clean TiN(100) slab versus an a-Si3N4 slab with mixed termination (4.3 NH2 + 4.3 NH per nm²), initial uptake of bis(ethylcyclopentadienyl)ruthenium after the inhibitor HCOOH (100 Pa; a full layer wherever it stays), precursor at 10 Pa / transition-state theory on optB88-vdW//r2SCAN+rVV10 (no better than guessing on published processes) (remark: r2SCAN+rVV10 missed its lab check on sticking probabilities; first steps on ideal surfaces, not a film's selectivity; one patch of a glass that a learned potential made; the limits are for a further step that takes 1 s or no time; the slab has a lower form; this approach missed its lab check on selectivity; uptake on TiN(100) may be too low) / lower bound on log10 of the TiN(100):Si3N4 uptake-rate ratio at 150 °C -38.5 / log10 of the TiN(100)/Si3N4 uptake rate ratio, upper limit, at 150 °C -16.2